Q³ α-cristobalite SiO2(101) surface (4.9 SiOH nm⁻²), band of the torsion of OH bonded to B (mixed with the bend of OH bonded to Hf and Si; one mode per cell) at the reacting site after the step B-O-H* + Hf(NMe2)4 → B-O-Hf(NMe2)3* + HNMe2 (earlier: BCl3 binds at O-H and loses Cl as HCl, then H2O replaces the grafted group's Cl with OH, releasing HCl (twice)), 1.6 nm² cell by r2SCAN+rVV10 (remark: such values missed their lab check in r2SCAN+rVV10; the product may have lower forms; less sure, as it couples to atoms that were held) → harmonic frequency 501 1/cm